Calculated properties

According to r2SCAN meta-GGA, MgCu2Se2 (space group P-3m1, #164) has a directionally averaged hole effective mass (harmonic mean) of 0.632 mₑ. According to BEEF-vdW, Ag2SbAlTe4 (space group I-4, #82) has a directionally averaged hole effective mass (harmonic mean) of 0.491 mₑ.